## Sr3U2N6 in C2/m
DFT-r2SCAN results
shear modulus: 32 GPa
E-modulus: 88 GPa